DFT results

We ran r²SCAN shifted to the HSE06 gap on Pr3Si2S8I [C2/c] (remark: 4f levels left out) and found that its direct-transition absorption onset at α = 1 × 10⁴ cm⁻¹ is 3.78 eV, its calculated absorption onset energy minus bandgap is 0.26 eV, its direct-transition absorption onset at α = 10 × 10⁴ cm⁻¹ is 4.08 eV, its coefficient of direct absorption for 589 nm light is 0.00 per μm and its photovoltaic efficiency limit of a 0.5 μm film from direct optical transitions is 0.4 %.

When CsBaCoF6 [Imma] is calculated with r²SCAN+U shifted to the HSE06 gap, the direct-transition absorption onset at α = 1 × 10⁴ cm⁻¹ is 4.08 eV, the calculated absorption onset energy minus bandgap is 0.05 eV, the direct-transition absorption onset at α = 10 × 10⁴ cm⁻¹ is 4.86 eV, the coefficient of direct absorption for 589 nm light is 0.00 per μm and the photovoltaic efficiency limit of a 0.5 μm film from direct optical transitions is 0.0 %.

When Li2Mn2OF6 [P-1] is calculated with r²SCAN+U shifted to the HSE06 gap, the direct-transition absorption onset at α = 1 × 10⁴ cm⁻¹ is 3.66 eV, the calculated absorption onset energy minus bandgap is 0.15 eV, the direct-transition absorption onset at α = 10 × 10⁴ cm⁻¹ is 5.13 eV, the coefficient of direct absorption for 589 nm light is 0.00 per μm and the photovoltaic efficiency limit of a 0.5 μm film from direct optical transitions is 0.7 %.

We ran r²SCAN+rVV10 shifted to the HSE06 gap on Ba2AtBr3 [P-4m2] and found that its direct-transition absorption onset at α = 1 × 10⁴ cm⁻¹ is 4.98 eV, its calculated absorption onset energy minus bandgap is 0.35 eV, its direct-transition absorption onset at α = 10 × 10⁴ cm⁻¹ is 5.42 eV, its coefficient of direct absorption for 589 nm light is 0.00 per μm and its photovoltaic efficiency limit of a 0.5 μm film from direct optical transitions is 0.0 %.